DFT results

Within r2SCAN+rVV10, Ag1 Ca6 Cu14 Mg1 Zn2 (R3m) (remark: doubtful: it includes the strain energy of another functional's geometry) is found to have a ΔH_mix relative to Ca3Cu7MgZn (R-3m) and Ca3Cu7ZnAg (R-3m) of -1.760 meV per atom.